1. bare Si(100) slab with p(2×2) dimer buckling, surface Si atom (bonded to 3 Si, and to F of the adsorbate; 0.3 Å below the adsorbate-free surface's top heavy atom; one of 3 alike) beside reacted SF6 (split into F3S (on Si) and 3 × F (on Si)), surface coverage 0.85 nm⁻²: r2SCAN+rVV10 (remark: other products may be lower) length of the shortest silicon–silicon bond 2.35 Å, largest bonded Si–Si distance 2.42 Å, substrate–adsorbate bond distance d(Si–F) 1.61 Å